Q: What does PBEsol give for rhombohedral F6FePt (R-3, No. 148)?
A: The formation energy per atom is -1.62 eV atom⁻¹.

Q: What does PET-MAD-S 1.6+D3(BJ) (machine-learned potential) give for trigonal Cd5Se3Te3Zn (P3m1, No. 156)?
A: The formation energy per atom is -0.63 eV atom⁻¹.

Q: What does optB88-vdW give for monoclinic As4Mg2PbSn3 (Pm, No. 6) (remark: doubtful: it includes the strain energy of another functional's geometry)?
A: The formation energy per atom is -0.21 eV atom⁻¹.

Q: What does rMS-RPBEl give for rhombohedral CLiTi2 (R3m, No. 160)?
A: The formation energy per atom is -0.37 eV atom⁻¹.

Q: What does rVV10 give for monoclinic As3S2SbSe4 (Cm, No. 8)?
A: The formation energy per atom is -0.18 eV atom⁻¹.

Q: What does r²SCAN give for Ir2In2B (Immm)?
A: The formation energy per atom is -0.28 eV atom⁻¹.

Q: What does r²SCAN give for orthorhombic AuBa2Sb (Amm2, No. 38)?
A: The formation energy per atom is -1.05 eV atom⁻¹.

Task: estimate the HSE06 result for monoclinic Br4GeK2 (C2/m, No. 12).
Answer: formation energy per atom -1.35 eV atom⁻¹

Task: estimate the HSE06 result for WNi3Cu2 (P4/mmm) (remark: doubtful: it includes the strain energy of another functional's geometry).
Answer: formation energy per atom 0.16 eV atom⁻¹

Task: estimate the PBEsol result for monoclinic Co3Fe2Ni (C2/m, No. 12).
Answer: formation energy per atom 0.02 eV atom⁻¹

Q: What does r²SCAN give for orthorhombic CHfNTi (Pmn2_1, No. 31)?
A: The formation energy per atom is -1.14 eV atom⁻¹.

Task: estimate the HSE06 result for Au4Al (Cmmm).
Answer: formation energy per atom -0.18 eV atom⁻¹

Task: estimate the LDA result for half-Heusler HfIrSb (F-43m).
Answer: formation energy per atom -0.92 eV atom⁻¹

Task: estimate the PBEsol result for tetragonal Au2In3Ir (P4/mmm, No. 123).
Answer: formation energy per atom -0.06 eV atom⁻¹

Q: What does LDA give for monoclinic Hg2STe3Zn2 (Pm, No. 6)?
A: The formation energy per atom is -0.28 eV atom⁻¹.

Q: What does HSE06 give for rhombohedral BeMg3STe3 (R3m, No. 160)?
A: The formation energy per atom is -0.97 eV atom⁻¹.